Rb3Cd2ZnF9 (P-3m1)
functional: r2SCAN meta-GGA
V/N: 16.0 Å3/atom